First-principles data

tetragonal Co$_{4}$HfAs$_{2}$ (No. 136) | HISS | net magnetic moment μ 0.87 μB per atom
Ti3GaAl2 (C2/m) | SevenNet-0 (machine-learned potential) | lowest zone-centre optic mode frequency (negative when imaginary) 118.2 1/cm
In$_{2}$Mg$_{2}$Ca$_{3}$, (001) slab, slab thickness of about 10 Å, surface indexed in the ordered cell | r2SCAN meta-GGA | density of electronic states g(E) within roughly 0.2 eV on either side of the Fermi level 0.568 states/eV per atom
cubic InAg$_{2}$Mg (No. 225) | r²SCAN+D3(BJ) | density of electronic states g(E) within roughly 0.4 eV on either side of the Fermi level 0.222 states/eV per atom
(100) orthorhombic NbTi$_{2}$B$_{4}$ surface (No. 71), t$_{film}$ = 7.6 Å | v2-sregTM | density of electronic states g(E) within roughly 0.2 eV on either side of the Fermi level 0.501 states/eV per atom
Sr3Rh4Zn2, (001) film, about 8 Å thick (on the ordered crystal's own axes) | HSE06 hybrid DFT | workfunction 2.69 eV
monoclinic PdMnO$_{4}$ (No. 12), free-standing 2D crystal, 2-layer slab | rVV10 (remark: not the ground state) | CBM depth below vacuum 7.01 eV
orthorhombic La$_{5}$Si$_{2}$Te (No. 69), neutral Te antisite on the Si site (site 1 of 2), 32 atoms per supercell, pure elements as reference | HSE06 hybrid DFT (remark: doubtful: it includes the strain energy of another functional's geometry) | defect formation energy -1.35 eV
orthorhombic ordered Zr$_{0.625}$Ti$_{0.375}$N (No. 35), Ta replacing Zr (site 1 of 4), 1/10 substitution | optPBE-vdW (remark: doubtful: it includes the strain energy of another functional's geometry) | substitutional energy 1.43 eV
(10-10) rhombohedral TaYN$_{2}$ surface (No. 166), t$_{film}$ = 5.6 Å | N12 | workfunction 3.36 eV
cubic Pd$_{4}$FeZr (No. 216) | DFT (PBEsol) | mean atomic volume 15.9 Å³ per atom
(100) tetragonal NiHf$_{2}$Si$_{2}$ surface (No. 127), t$_{film}$ = 12.3 Å | HISS | calculated energy band gap 0.00 eV
TiCoNiCu (P4mm), (110) surface, 4.2 Å film | DFT-LDA (remark: doubtful) | maximum local spin moment 0.000 Bohr magnetons
HfTeSe4 (C2/m) | PET-OMat-S+D3(BJ) (machine-learned potential) | mean atomic volume 25.8 Å³ per atom
rhombohedral Sn$_{2}$VS$_{6}$ (No. 148), free-standing 2D crystal, 2-layer slab | r2SCAN meta-GGA | workfunction 6.17 eV
orthorhombic GaV$_{2}$Ti$_{2}$S$_{8}$ (No. 44) | PBEsol+DMFT | maximum dynamically screened moment of a d shell in the paramagnetic state 2.240 Bohr magnetons | max. instantaneous d moment 2.631 Bohr magnetons
Hf4SSe5Te2 (P3m1), neutral Se-on-Te antisite (site 1 of 2), 36-atom cell | rev-vdW-DF2 | density of electronic states g(E) within roughly 0.4 eV on either side of the Fermi level 0.204 states/eV per atom
PdZrWSe6 (Cm) | HSE06+D3(BJ) | calculated energy band gap 0.00 eV
(100) tetragonal RhRuTaGe surface (No. 119), t$_{film}$ = 8.0 Å | HSE06 hybrid DFT | density of electronic states g(E) within roughly 0.2 eV on either side of the Fermi level 0.508 states/eV per atom
LiV3O8 (P21/m), neutral O vacancy (site 7 of 8), 48-atom cell | r²SCAN+D3(BJ)-ATM | total spin moment per cell 2 Bohr magnetons | maximum local spin moment 0.865 Bohr magnetons
stannite-type SnZnCu$_{2}$S$_{4}$, Sc replacing Sn, 1/5 substitution | r2SCAN meta-GGA | lattice parameter a 5.410 angstrom | c 10.82 angstrom | doped-site bond distance d$_{avg}$, averaged over the 4 nearest neighbours 2.451 angstrom | per-atom volume change ΔV/V$_{0}$ -0.098 %
tetragonal Mg$_{3}$Sr$_{4}$ (No. 139) | r²SCAN+D3(BJ)-ATM+SOC (remark: doubtful: it includes the strain energy of another functional's geometry) | enthalpy of formation -0.01 eV per atom
La2BiS (R-3m) | DFT (PBEsol) | density of electronic states g(E) within roughly 0.2 eV on either side of the Fermi level 0.512 states/eV per atom | mean carrier speed at the Fermi energy 4.348 10⁵ m/s | arithmetic mean of the Voigt and Reuss shear moduli 35.13 GPa | isotropic Young's modulus in the Voigt–Reuss–Hill (VRH) scheme 89.78 GPa | elastic stiffness constant C$_{11}$ 111.6 GPa | elastic stiffness constant C$_{12}$ 35.91 GPa
PbSb2O6-type MnSb$_{2}$O$_{6}$, neutral Mn antisite on the Sb site, 27 atoms per supercell, pure elements as reference | DFT (PBEsol) | defect formation energy -0.41 eV